Compound & Space group & Method & Result \\
\hline
LiYAs2O7 & C2 & r2SCAN & m$_e$* at 5° from [10$\bar{1}$] 0.44 m₀; m$_e$* at 14° from [101] 0.62 m₀; electron effective mass along the b axis 0.68 m₀ \\
Zn$_2$(TeO$_3$)Br$_2$ & Pccn & r2SCAN + SOC & spin-orbit-induced spin splitting in the valence band 0.00 meV; valence-band spin-splitting coefficient α 0.00 eV Å; SOC-induced conduction-band spin splitting 0.00 meV; SOC-induced spin-splitting parameter α (conduction band) 0.00 eV Å \\
AcAl(PO$_4$)$_2$ & C2/m & r2SCAN shifted to the HSE06 gap & index of refraction at 589 nm along a principal axis tilted 10° from a 1.67; b-axis refractive index at 589 nm 1.68; n at 589 nm along the indicatrix axis 15° from the crystallographic c axis 1.71 \\
BaSrMnO$_4$ & I4mm & r2SCAN+U & first-order pressure coefficient of the electronic gap 23.8 meV/GPa; theoretical derivative of the band gap with respect to ln V -2.78 eV; theoretical direct-gap volume deformation potential a$_V$ -2.78 eV; log-log slope of magnetic moment versus volume 0.38; K 117 GPa \\
Ba$_5$(BO$_3$)$_3$Br & C222$_1$ & r2SCAN & first-order pressure coefficient of the electronic gap 56.1 meV/GPa; theoretical derivative of the band gap with respect to ln V -3.63 eV; theoretical direct-gap volume deformation potential a$_V$ -4.28 eV; K 64.8 GPa \\
CoIrSb$_2$ & P$\bar{3}$m1 & r2SCAN & absorptive part of the interband relative permittivity at 3 eV 11; absorptive part of the interband relative permittivity at 5 eV 12 \\
La2Ir3CuP4 & P-4m2 & r2SCAN & theoretical bandgap 0.00 eV \\
KSb$_2$O$_4$H$_2$Te$_2$ & R$\bar{3}$ & r2SCAN & electron occupation of the 5p subshell per tellurium atom 4.2; VBM-referenced center of mass of the occupied Te 5p partial DOS -2.43 eV \\
Ba$_5$Zn$_5$Ga$_2$ & C2/m & r2SCAN & electron occupation of the 5p subshell per barium atom 6.0; barycentre of the filled part of the Ba 5p band referenced to the Fermi energy -14.11 eV; electron occupation of the 3d subshell per zinc atom 10; barycentre of the filled part of the Zn 3d band referenced to the Fermi energy -7.33 eV; electron occupation of the 4s subshell per gallium atom 1.7; barycentre of the filled part of the Ga 4s band referenced to the Fermi energy -5.87 eV \\
ZrCuSn & P63/mmc & r2SCAN & NN Cu–Sn separation 2.57 Å; NN Zr–Cu separation 3.04 Å \\
YCuS$_2$ & P$\bar{4}$2$_1$m & r2SCAN & effective mass of conduction electrons within the a–b plane 0.65 m₀; m$_e$*[001] 0.31 m₀ \\
Cs$_2$CdMnBr$_6$ & R$\bar{3}$m & r2SCAN+U+rVV10 & net magnetic moment μ 0.00 Bohr magnetons per atom \\